Simulation summary

1. (001)-cut slab of alpha-PbO2-type TiO2 (Pbcn) with 5 cationic layers and vacuum on both sides, indexed on a 4.5 × 5.5 × 4.9 Å cell, bare: r2SCAN+rVV10 (remark: not checked against measurements; these methods wrongly put other TiO2 phases below rutile) energy relative to bulk rutile (P42/mnm) 464.2 meV per cation, ΔE_bulk of the parent crystal vs. rutile (P42/mnm) -26.6 meV per cation